180°-twisted CdI2 bilayer with AbC AcB stacking, stacking sequence read from the bottom up, capital letters denote anions | rev-vdW-DF2 with spin-orbit coupling (remark: not checked against measurements) | average electrostatic potential at the top-layer atoms relative to the bottom-layer atoms 10.9 mV